Simulation summary

When the reaction Cu(acac)2 → Cu(acac)* + acac* (dissociative adsorption) on uncovered Ru(0001) surface (1.01 nm² surface cell) is calculated with RPBE//r²SCAN+rVV10 (remark: not checked against measurements), the reaction energy (from the separated reactants to the product) is 0.54 eV. When B–H bond scission in adsorbed BH to give adatoms on oxygen-precovered Mo(110) (8.0 O atoms/nm²) (surface cell area 1.12 nm²) is calculated with optB88-vdW//rev-vdW-DF2 (remark: not checked against measurements), the reaction energy (each species adsorbed separately) is 0.20 eV.